First-principles data

1. Mo2Os7C in #187: r2SCAN meta-GGA net magnetization 0.00 μB/atom
2. Sn3SeS2 in #40: HSE06 hybrid DFT calculated minimum direct energy gap 1.00 eV, calculated SOC-corrected band gap 0.84 eV
3. MgHgIn in #51: r2SCAN meta-GGA net magnetization 0.00 μB/atom
4. LiAlSn2As4 in #7: r2SCAN meta-GGA volume 25.7 A^3/atom
5. YTcB2 in Pnma: r2SCAN meta-GGA volume 12.6 A^3/atom
6. Zr(SCN)2S in #12: r²SCAN+rVV10 heat of formation -0.39 eV per atom
7. NaLaCd2O4 in #15: r²SCAN, averaged at 300 K avg. m_h* 1.80 mₑ
8. B2P2O7F2 in #1: r2SCAN meta-GGA volume 11.6 A^3/atom
9. Nb6B2C in #162: r2SCAN meta-GGA volume 14.7 A^3/atom
10. Be3Pt2Se5 in #119: r2SCAN meta-GGA ρ 7.11 g cm⁻³, energy relative to competing phases 31 meV per atom, E_coh 4.24 eV per atom
11. Ti2MoB4 in #44: r2SCAN meta-GGA net magnetization 0.00 μB/atom
12. Hf2Cu2In in #127: r2SCAN meta-GGA net magnetization 0.00 μB/atom
13. SmTh2SnC in #123: r2SCAN meta-GGA ρ 9.54 g cm⁻³, energy relative to competing phases 75 meV per atom, DOS(E_F) 0.70 per eV per atom
14. YCl3 in #12: r²SCAN+D4 net magnetization 0.00 μB/atom
15. LiSbS2 in #227: r2SCAN meta-GGA net magnetization 0.00 μB/atom
16. UTiV2O10 in #15: r2SCAN meta-GGA (remark: without LO-TO splitting) highest phonon wavenumber at q = 0 (without LO–TO splitting) 1013 cm-1
17. NaLaAu2Sb2 in P-6m2: r²SCAN+rVV10 ρ 8.27 g cm⁻³, E_coh 3.83 eV per atom, DOS(E_F) 0.296 per eV per atom
18. RbOH in #129: r2SCAN meta-GGA volume 15.8 A^3/atom
19. LiCu4Al in #216: r2SCAN meta-GGA heat of formation -0.08 eV per atom
20. ordered Sr0.5Ca0.5TiO3 in #31, spin-paired calculation: r2SCAN meta-GGA calculated minimum direct energy gap 2.70 eV
21. Sb2O3 in #45: r2SCAN meta-GGA heat of formation -1.38 eV per atom [experiment: Sb4O6 (senarmontite, Fd-3m): formation enthalpy = -344.3 kcal/mol (298 K)]
22. Tl2InTaTe4 in #121: r²SCAN+rVV10 heat of formation -0.31 eV per atom
23. NaTi2CO2 in #164: r²SCAN+rVV10 heat of formation -2.24 eV per atom
24. Zr2CN in #166: r2SCAN meta-GGA room-temperature resistivity 12.8 uOhm cm